* Ag2 Ni3 Pd3 Sn4 in P2/m: r2SCAN+rVV10 density of states within about 0.4 eV of the Fermi energy 0.356 states/eV per atom
* I2 Se2 Zr1 in P-1: PET-OMat-S+D3(BJ) (machine-learned potential) Voigt–Reuss–Hill shear modulus 12.33 GPa, Hill-averaged Young's modulus 30.66 GPa, Voigt-Reuss-Hill Poisson ratio ν_VRH 0.243
* C2 Cd1 Ni1 O6 in R-3, Pt_{Ni} defect, substitution level 1/7: DD-r2SCANH theoretical widest gap in the density of states around EF 4.336 eV, theoretical highest occupied to lowest unoccupied eigenvalue gap 4.336 eV, total spin magnetic moment of the cell 12 μB, maximum local spin moment 1.802 μB
* Au1 Be12 in I4/mmm, Ag_{Au} defect, substitution level 1/4: r2SCAN+D3(BJ) density of states within about 0.4 eV of the Fermi energy 0.227 states/eV per atom